| Formula | System | Method | Remark | +1/0 CTL referenced to the VBM of amorphous Al2O3 [eV] |
|---|---|---|---|---|
| near-interface O vacancy with 2 N substituted for 2 O beside it, for amorphous Al2O3 on amorphous SiO2 | 1.2 Å into the a-Al2O3 from interface 1 | HISS | one site in one model; includes a wider rearrangement of the stack; the same calculation in HSE06 missed its lab check | 2.48 |